DFT results

At the DFT-r2SCAN level, AsPt3V12 (Pmmm, no. 47) shows a plasma frequency ωp of 2.05 eV, a r.m.s. Fermi speed of 1.33 ×10⁵ m/s, a λ × ρ0 of 17.8 ×10⁻¹⁶ Ω m², a minimum unscreened plasma frequency of 1.70 eV, an ωp,max of 2.25 eV and a ρλ along the most favorable axis of 15.7 ×10⁻¹⁶ Ω m². At the DFT-r2SCAN level, AlPd14Zn (P4/mmm, no. 123) shows a plasma frequency ωp of 4.84 eV, a r.m.s. Fermi speed of 3.60 ×10⁵ m/s, a λ × ρ0 of 9.17 ×10⁻¹⁶ Ω m², a minimum unscreened plasma frequency of 4.34 eV, an ωp,max of 5.07 eV and a ρλ along the most favorable axis of 8.54 ×10⁻¹⁶ Ω m². At the DFT-r2SCAN level, B2 LiTl shows a plasma frequency ωp of 8.92 eV, a r.m.s. Fermi speed of 13.7 ×10⁵ m/s and a λ × ρ0 of 8.69 ×10⁻¹⁶ Ω m². At the DFT-r2SCAN level, LuRhSn (P-62m, no. 189) shows a plasma frequency ωp of 3.57 eV, a r.m.s. Fermi speed of 4.27 ×10⁵ m/s, a λ × ρ0 of 18.3 ×10⁻¹⁶ Ω m², a minimum unscreened plasma frequency of 3.22 eV, an ωp,max of 4.17 eV and a ρλ along the most favorable axis of 13.9 ×10⁻¹⁶ Ω m². At the DFT-r2SCAN level, Sc4Ru2CuIn (R-3m) shows a plasma frequency ωp of 4.19 eV, a r.m.s. Fermi speed of 4.62 ×10⁵ m/s, a λ × ρ0 of 13.9 ×10⁻¹⁶ Ω m², a minimum unscreened plasma frequency of 4.06 eV, an ωp,max of 4.25 eV and a ρλ along the most favorable axis of 13.4 ×10⁻¹⁶ Ω m². At the DFT-r2SCAN level, NiPdSrZn (R3m, no. 160) shows a plasma frequency ωp of 4.92 eV, a r.m.s. Fermi speed of 7.34 ×10⁵ m/s, a λ × ρ0 of 15.2 ×10⁻¹⁶ Ω m², a minimum unscreened plasma frequency of 3.52 eV, an ωp,max of 5.48 eV and a ρλ along the most favorable axis of 12.5 ×10⁻¹⁶ Ω m². At the r2SCAN+rVV10 level, LaSbY (I4/mmm, no. 139) shows a plasma frequency ωp of 3.39 eV, a r.m.s. Fermi speed of 4.20 ×10⁵ m/s, a λ × ρ0 of 19.7 ×10⁻¹⁶ Ω m², a minimum unscreened plasma frequency of 2.01 eV, an ωp,max of 3.91 eV and a ρλ along the most favorable axis of 15.6 ×10⁻¹⁶ Ω m². At the DFT-r2SCAN level, BaIr4Sn6 (I-42m) shows a plasma frequency ωp of 2.85 eV, a r.m.s. Fermi speed of 5.76 ×10⁵ m/s, a λ × ρ0 of 37.0 ×10⁻¹⁶ Ω m², a minimum unscreened plasma frequency of 1.47 eV, an ωp,max of 3.33 eV and a ρλ along the most favorable axis of 28.2 ×10⁻¹⁶ Ω m². According to DFT-r2SCAN, PtRu5Ta6 (Immm, no. 71) has a plasma frequency ωp of 4.84 eV, a r.m.s. Fermi speed of 4.19 ×10⁵ m/s, a λ × ρ0 of 9.81 ×10⁻¹⁶ Ω m², a minimum unscreened plasma frequency of 4.53 eV, an ωp,max of 5.03 eV and a ρλ along the most favorable axis of 9.46 ×10⁻¹⁶ Ω m². According to DFT-r2SCAN, MnP2SrW (I-4m2, no. 119) has a plasma frequency ωp of 3.15 eV, a r.m.s. Fermi speed of 3.68 ×10⁵ m/s, a λ × ρ0 of 19.5 ×10⁻¹⁶ Ω m², a minimum unscreened plasma frequency of 2.11 eV, an ωp,max of 3.56 eV and a ρλ along the most favorable axis of 16.1 ×10⁻¹⁶ Ω m². According to DFT-r2SCAN, SiTa3 (Pnma, no. 62) has a plasma frequency ωp of 2.26 eV, a r.m.s. Fermi speed of 3.08 ×10⁵ m/s, a λ × ρ0 of 32.0 ×10⁻¹⁶ Ω m², a minimum unscreened plasma frequency of 1.79 eV, an ωp,max of 2.67 eV and a ρλ along the most favorable axis of 23.7 ×10⁻¹⁶ Ω m². At the r2SCAN+rVV10 level, Ag2Se4SrTe (Imma, no. 74) shows a plasma frequency ωp of 1.58 eV, a r.m.s. Fermi speed of 3.54 ×10⁵ m/s, a λ × ρ0 of 77.5 ×10⁻¹⁶ Ω m², a minimum unscreened plasma frequency of 1.42 eV, an ωp,max of 1.67 eV and a ρλ along the most favorable axis of 68.1 ×10⁻¹⁶ Ω m². At the DFT-r2SCAN level, CIrY2Zn (P4/mmm, no. 123) shows a plasma frequency ωp of 4.03 eV, a r.m.s. Fermi speed of 4.66 ×10⁵ m/s, a λ × ρ0 of 16.0 ×10⁻¹⁶ Ω m², a minimum unscreened plasma frequency of 3.88 eV, an ωp,max of 4.32 eV and a ρλ along the most favorable axis of 13.9 ×10⁻¹⁶ Ω m². According to DFT-r2SCAN, Ga5La6Zn (Immm, no. 71) has a plasma frequency ωp of 2.91 eV, a r.m.s. Fermi speed of 3.53 ×10⁵ m/s, a λ × ρ0 of 24.0 ×10⁻¹⁶ Ω m², a minimum unscreened plasma frequency of 2.86 eV, an ωp,max of 2.95 eV and a ρλ along the most favorable axis of 23.1 ×10⁻¹⁶ Ω m². At the DFT-r2SCAN level, Pt2VW (Cmmm, no. 65) shows a plasma frequency ωp of 4.15 eV, a r.m.s. Fermi speed of 4.33 ×10⁵ m/s, a λ × ρ0 of 14.2 ×10⁻¹⁶ Ω m², a minimum unscreened plasma frequency of 3.85 eV, an ωp,max of 4.41 eV and a ρλ along the most favorable axis of 13.7 ×10⁻¹⁶ Ω m². At the r2SCAN+U+rVV10 level, AgBr6K2Mn (P21/c, no. 14) shows a plasma frequency ωp of 1.47 eV, a r.m.s. Fermi speed of 3.66 ×10⁵ m/s, a λ × ρ0 of 89.2 ×10⁻¹⁶ Ω m², a minimum unscreened plasma frequency of 1.28 eV, an ωp,max of 1.74 eV and a ρλ along the most favorable axis of 68.3 ×10⁻¹⁶ Ω m². According to r2SCAN+U+rVV10, Br6Cu2MnNa (C2/c, no. 15) has a plasma frequency ωp of 0.91 eV, a r.m.s. Fermi speed of 1.22 ×10⁵ m/s, a λ × ρ0 of 81.3 ×10⁻¹⁶ Ω m², a minimum unscreened plasma frequency of 0.60 eV, an ωp,max of 1.07 eV and a ρλ along the most favorable axis of 63.1 ×10⁻¹⁶ Ω m². According to r2SCAN+rVV10, Ca2Cu (Pnma, no. 62) has a plasma frequency ωp of 3.43 eV, a r.m.s. Fermi speed of 4.50 ×10⁵ m/s, a λ × ρ0 of 20.2 ×10⁻¹⁶ Ω m², a minimum unscreened plasma frequency of 3.21 eV, an ωp,max of 3.54 eV and a ρλ along the most favorable axis of 18.2 ×10⁻¹⁶ Ω m². At the DFT-r2SCAN level, AlO2Rh (P63/mmc, no. 194) shows a plasma frequency ωp of 5.60 eV, a r.m.s. Fermi speed of 5.02 ×10⁵ m/s, a λ × ρ0 of 10.2 ×10⁻¹⁶ Ω m², a minimum unscreened plasma frequency of 1.09 eV, an ωp,max of 6.82 eV and a ρλ along the most favorable axis of 7.08 ×10⁻¹⁶ Ω m². According to DFT-r2SCAN, CaPt2Sr2 (P4/mbm, no. 127) has a plasma frequency ωp of 1.52 eV, a r.m.s. Fermi speed of 3.62 ×10⁵ m/s, a λ × ρ0 of 79.7 ×10⁻¹⁶ Ω m², a minimum unscreened plasma frequency of 1.35 eV, an ωp,max of 1.60 eV and a ρλ along the most favorable axis of 77.7 ×10⁻¹⁶ Ω m². At the DFT-r2SCAN level, LaY4 (I4/m, no. 87) shows a plasma frequency ωp of 2.27 eV, a r.m.s. Fermi speed of 2.32 ×10⁵ m/s, a λ × ρ0 of 23.6 ×10⁻¹⁶ Ω m², a minimum unscreened plasma frequency of 1.96 eV, an ωp,max of 2.80 eV and a ρλ along the most favorable axis of 15.6 ×10⁻¹⁶ Ω m². At the DFT-r2SCAN level, CaInGa6 (Pmm2) shows a plasma frequency ωp of 5.55 eV, a r.m.s. Fermi speed of 9.22 ×10⁵ m/s, a λ × ρ0 of 15.6 ×10⁻¹⁶ Ω m², a minimum unscreened plasma frequency of 4.08 eV, an ωp,max of 6.19 eV and a ρλ along the most favorable axis of 12.2 ×10⁻¹⁶ Ω m². At the DFT-r2SCAN level, H3NiYb (Pm-3m, no. 221) shows a plasma frequency ωp of 3.74 eV, a r.m.s. Fermi speed of 3.52 ×10⁵ m/s and a λ × ρ0 of 13.2 ×10⁻¹⁶ Ω m². At the DFT-r2SCAN level, Mn2PtRh (P4/mmm, no. 123) shows a plasma frequency ωp of 4.08 eV, a r.m.s. Fermi speed of 3.07 ×10⁵ m/s, a λ × ρ0 of 10.6 ×10⁻¹⁶ Ω m², a minimum unscreened plasma frequency of 3.39 eV, an ωp,max of 4.38 eV and a ρλ along the most favorable axis of 9.15 ×10⁻¹⁶ Ω m². At the DFT-r2SCAN level, Co2Rh3 (C2/m, no. 12) shows a plasma frequency ωp of 5.30 eV, a r.m.s. Fermi speed of 3.52 ×10⁵ m/s, a λ × ρ0 of 7.06 ×10⁻¹⁶ Ω m², a minimum unscreened plasma frequency of 4.51 eV, an ωp,max of 6.26 eV and a ρλ along the most favorable axis of 5.23 ×10⁻¹⁶ Ω m². At the DFT-r2SCAN level, CoNi2 (I4/mmm, no. 139) shows a plasma frequency ωp of 7.08 eV, a r.m.s. Fermi speed of 5.20 ×10⁵ m/s, a λ × ρ0 of 6.24 ×10⁻¹⁶ Ω m², a minimum unscreened plasma frequency of 6.43 eV, an ωp,max of 7.38 eV and a ρλ along the most favorable axis of 5.35 ×10⁻¹⁶ Ω m². According to DFT-r2SCAN, CoCr3P4 (Pm, no. 6) has a plasma frequency ωp of 1.74 eV, a r.m.s. Fermi speed of 1.83 ×10⁵ m/s, a λ × ρ0 of 33.2 ×10⁻¹⁶ Ω m², a minimum unscreened plasma frequency of 1.59 eV, an ωp,max of 1.88 eV and a ρλ along the most favorable axis of 28.9 ×10⁻¹⁶ Ω m². According to DFT-r2SCAN, CrMnTi (Amm2, no. 38) has a plasma frequency ωp of 1.88 eV, a r.m.s. Fermi speed of 1.59 ×10⁵ m/s, a λ × ρ0 of 25.0 ×10⁻¹⁶ Ω m², a minimum unscreened plasma frequency of 1.41 eV, an ωp,max of 2.43 eV and a ρλ along the most favorable axis of 17.3 ×10⁻¹⁶ Ω m². At the r2SCAN+rVV10 level, AgAs4Ba3 (Immm, no. 71) shows a plasma frequency ωp of 1.76 eV, a r.m.s. Fermi speed of 4.47 ×10⁵ m/s, a λ × ρ0 of 75.4 ×10⁻¹⁶ Ω m², a minimum unscreened plasma frequency of 0.59 eV, an ωp,max of 2.92 eV and a ρλ along the most favorable axis of 27.9 ×10⁻¹⁶ Ω m². At the DFT-r2SCAN level, FeNi (Pnma, no. 62) shows a plasma frequency ωp of 5.77 eV, a r.m.s. Fermi speed of 4.29 ×10⁵ m/s, a λ × ρ0 of 10.7 ×10⁻¹⁶ Ω m², a minimum unscreened plasma frequency of 5.54 eV, an ωp,max of 5.92 eV and a ρλ along the most favorable axis of 9.44 ×10⁻¹⁶ Ω m². According to DFT-r2SCAN, Ga4MgRh5 (P4/mmm, no. 123) has a plasma frequency ωp of 4.40 eV, a r.m.s. Fermi speed of 7.41 ×10⁵ m/s, a λ × ρ0 of 22.6 ×10⁻¹⁶ Ω m², a minimum unscreened plasma frequency of 3.63 eV, an ωp,max of 4.74 eV and a ρλ along the most favorable axis of 19.9 ×10⁻¹⁶ Ω m². At the DFT-r2SCAN level, Fe3Y2 (Cmce, no. 64) shows a plasma frequency ωp of 1.79 eV, a r.m.s. Fermi speed of 1.82 ×10⁵ m/s, a λ × ρ0 of 30.6 ×10⁻¹⁶ Ω m², a minimum unscreened plasma frequency of 0.91 eV, an ωp,max of 2.12 eV and a ρλ along the most favorable axis of 22.5 ×10⁻¹⁶ Ω m².